the gas-phase dissociative ionization e⁻ + Mo(EtCp)(CO)2 → Mo(EtCp)(CO)⁺ + CO + 2 e⁻ by PBE0-D3(BJ)//ωB97X-D3(BJ) (remark: not checked against measurements) → minimum energy thermochemically required for the reaction at 0 K 8.43 eV